First-principles data

r-BN (R3m), two-dimensional (2D) nanosheet, 1L by HSE06 => ionization energy 6.63 eV